First-principles data

monoclinic ZrO2 [P21/c], Ir on Zr's site, net spin 2 μB at charge +1 and 1 μB at charge 0 | r2SCAN (remark: the spin is unsure; the host also self-traps holes; such barriers missed their lab check, and real ones can be far lower) | classical hole-capture energy barrier from the crossing of the configuration-coordinate curves, initial charge 0: 0.11 eV | Eb (Marcus), hole capture, q = 0: 0.08 eV
clean Ir(111) surface, band of the skeletal bend at N bonded to two C and two Ir (mixed with the skeletal bend at Ir bonded to 9 Ir and N; the 3rd highest in wavenumber of 3 such; one mode per cell) at the reacting site after the step Ti(NMe2)4 → Ti(NMe2)3* + NMe2*, lateral cell size 1.0 nm² | PBEsol (remark: not checked against measurements; the product may have lower forms) | IR intensity per cell from the dynamic dipole normal to the surface: 0.0 km/mol
aqueous [Cd(C6H6O7)(H2O)3], octahedral, singlet, ligand bound by 1 alcohol OH and 2 carboxyl O, protonated at carboxyl O and coordinated alcohol O; ligand, in any protonation state: citrate | B3LYP-D4/C-PCM with 12 explicit outer waters | avg. d(Cd–O_carboxyl): 2.308 Å | mean bond length from Cd to the ligand's alcohol OH: 2.383 Å | mean Cd–O(water) bond distance: 2.318 Å | hydrogen-bond number NHB (donor: solute, acceptor: outer waters): 7 | number of hydrogen bonds accepted from outer-sphere water molecules: 6
alpha-Al2O3 [R-3c], interstitial Pt, net spin 1 μB at charge -1 and 0 μB at charge -2, in a metastable form at charge -1 | r2SCAN (remark: one charge is never the lowest (negative U); one vibration describes it poorly; such barriers missed their lab check, and real ones can be far lower) | classical electron capture barrier at charge -1 from the configuration coordinate diagram: 0.26 eV | Marcus electron-capture barrier, q = -1: 0.23 eV | classical hole-capture energy barrier from the crossing of the configuration-coordinate curves, initial charge -2: 2.03 eV | Eb (Marcus), hole capture, q = -2: 0.33 eV